Simulation summary

Li-terminated LiAlO2(101) (γ-LiAlO2 structure)/In(101) interface by r2SCAN+rVV10 with HSE06 band edges => electron barrier 2.26 eV
TiC(100) on top of InGaAs2(100) [zincblende (110)], lattice match 3 by r2SCAN+rVV10 with HSE06 band edges (remark: this method failed a lab check: a barrier's change between two metals on one substrate) => electron barrier -0.396 eV, hole barrier 0.955 eV
cubic LaAlO3(110) on top of perovskite CaSnO3(010) by r2SCAN+rVV10 => work of separation 2.01 J/m², shortest distance across 1.88 Å, interface dipole 0.0382 eV
Cmcm TlI(001) on I4/mmm Ba2ZrS4(001) by r2SCAN+rVV10 => work of separation 0.447 J/m², shortest distance across 2.84 Å, interface dipole 1.12 eV